Computed values

Ba₂AsI in R3̄m by DFT (PBE) -> volume per atom 42.6 A^3/atom